PBEsol gives Au3Cl2Br (I4/mmm) (remark: without LO-TO splitting) a maximum zone-center phonon frequency (no LO-TO splitting) of 192 1/cm. PBE+D3(BJ) gives VSnS2Se2 (P3m1) ((0001) plane strained biaxially by -1.6%) an electronic density of states near the Fermi level (within about 0.2 eV) of 0.325 states/eV per atom, a spin polarisation in the vicinity of the Fermi level of 69.50 %, a maximum spin magnetic moment on a single atom of 1.135 μ_B, an energy difference ΔE with respect to the unstrained lattice of 4.821 meV atom⁻¹ and a ⟨σ_∥⟩ (tension positive) of -2.355 GPa. MS2 gives Si2Bi2O (I4/mmm) (external pressure of 1 GPa) an electronic density of states near the Fermi level (within about 0.2 eV) of 0.354 states/eV per atom. LDA gives Ti2Ta2NbVC6 (Amm2) (uniaxial [001] strain of -4.5%) an electronic density of states near the Fermi level (within about 0.4 eV) of 0.391 states/eV per atom. PET-OMAD-S (machine-learned potential) gives In2AlPSb2 (I-4m2) a lowest zone-center optical phonon frequency (negative if imaginary) of 48.91 1/cm. PBEsol gives GdScO3 (P3m1) a crystallographic density D_x of 6.679 g cm⁻³, a mean NN distance of 2.159 Å, a lattice parameter along the a axis of 3.553 Å, a lattice parameter c of 5.689 Å and an average distance from the Gd site to its 7 nearest neighbors of 2.350 Å. As measured, GdScO3 (perovskite, Pnma) has a density of 6.638 g/cm³ (from unit-cell volume). PBE0@PBE predicts that 2H-tin(IV) sulfide has a calculated electronic band gap of 3.01 eV. When it is measured, the band gap is 2.2 eV (298 K, direct). PBE gives hexagonal cesium magnesium trichloride ((0001) plane strained biaxially by +1%) an energy difference ΔE with respect to the unstrained lattice of 0.309 meV atom⁻¹ and a ⟨σ_∥⟩ (tension positive) of 0.283 GPa.